Task: estimate the vdW-DF-cx result for neutral antisite vanadium on the antimony sublattice in SbVO<sub>4</sub> (I4<sub>1</sub>md, no. 109) (24-site supercell).
Answer: net spin magnetisation per cell 7.985 μB and maximum spin magnetic moment on a single atom 1.676 μB

Task: estimate the DFT-r2SCAN result for a neutral Hf vacancy (site 2 of 2) in HfSnO4 (Pmmm) (24-atom cell).
Answer: net spin magnetisation per cell 4 μB and maximum spin magnetic moment on a single atom 0.733 μB

Q: What does DFT-PBEsol give for Na substituting for Ca in KCaCl3 (Cmcm) (1 in 6) (remark: doubtful: the moment doesn't fit the electron count, so bands are partly filled on this k-mesh)?
A: The net spin magnetisation per cell is 0.803 μB and the maximum spin magnetic moment on a single atom is 0.124 μB.

Task: estimate the r2SCAN+D3(BJ) result for a phosphorus-on-selenium substitution (P<sub>Se</sub>) (3-fold site) in LaCuSe<sub>2</sub> (P2<sub>1</sub>/c, no. 14) (sublattice concentration 1/16) (remark: doubtful).
Answer: net spin magnetisation per cell 0.407 μB and maximum spin magnetic moment on a single atom 0.072 μB

Q: What does BEEF-vdW give for an antimony-on-lead substitution (Sb<sub>Pb</sub>) (site 3 of 3) in Pb<sub>4</sub>Hf<sub>3</sub>TiO<sub>12</sub> (Pm, no. 6) (sublattice concentration 1/8)?
A: The net spin magnetisation per cell is 1.001 μB and the maximum spin magnetic moment on a single atom is 0.765 μB.

Task: estimate the r2SCAN+D3(BJ) result for a phosphorus-on-oxygen substitution (P<sub>O</sub>) (site 3 of 4) in Be<sub>2</sub>La<sub>2</sub>O<sub>5</sub> (C2/c, no. 15) (sublattice concentration 1/20).
Answer: net spin magnetisation per cell 1 μB and maximum spin magnetic moment on a single atom 0.341 μB

Task: estimate the DFT-PBEsol result for a neutral fluorine monovacancy (V<sub>F</sub>) (next to 1 Cr) in Na<sub>2</sub>NiCrF<sub>7</sub> (Imma, no. 74) (44-site supercell) (remark: not the ground state; doubtful: the moment doesn't fit the electron count, so bands are partly filled on this k-mesh).
Answer: net spin magnetisation per cell 20.82 μB and maximum spin magnetic moment on a single atom 3.021 μB

Q: What does DFT-r2SCAN give for Al substituting for Fe in HfTaFe4 (F-43m) (1 in 16) (remark: doubtful)?
A: The net spin magnetisation per cell is 26.65 μB.